| formula | symmetry | system | functional | remark | result |
|---|---|---|---|---|---|
| 9R-barium manganite | - | temp. 300 K | r²SCAN+U | - | a-axis lattice thermal conductivity 5.9 W/(m·K); LTC along the b-axis 5.9 W/(m·K); κph ∥ c 7.1 W/(m·K) |
| rhombohedral Y₂(SO₄)₃ (yttrium(III) sulfate) | R3̄c, no. 167 | n-type carriers | r²SCAN+SOC | The electrons are so heavy that they may hop rather than move in bands, which the calculation assumes | 600 K Seebeck coefficient when doped to 1e+18 carriers per cubic centimeter -815 uV/K; 600 K Seebeck coefficient when doped to 1e+19 carriers per cubic centimeter -617 uV/K; 600 K Seebeck coefficient when doped to 1e+20 carriers per cubic centimeter -419 uV/K; 600 K Seebeck coefficient when doped to 1e+21 carriers per cubic centimeter -225 uV/K |
| RhSbAs | P21/c | electrons | HSE06+SOC | - | 600 K Seebeck coefficient when doped to 1e+18 carriers per cubic centimeter -468 uV/K; 600 K Seebeck coefficient when doped to 1e+19 carriers per cubic centimeter -413 uV/K; 600 K Seebeck coefficient when doped to 1e+20 carriers per cubic centimeter -234 uV/K; 600 K Seebeck coefficient when doped to 1e+21 carriers per cubic centimeter -119 uV/K |
| Ba2ZnGeO | P21/m | - | r²SCAN+rVV10 | - | root-mean-square displacement of germanium atoms along a at 298 K 0.104 Å; rms displacement u_rms of Ge along [010] at T = 298 K 0.087 Å; rms thermal displacement of Ge atoms parallel to c at 298 K 0.124 Å; root-mean-square displacement of oxygen atoms along a at 298 K 0.101 Å; rms displacement u_rms of O along [010] at T = 298 K 0.129 Å; rms thermal displacement of O atoms parallel to c at 298 K 0.153 Å |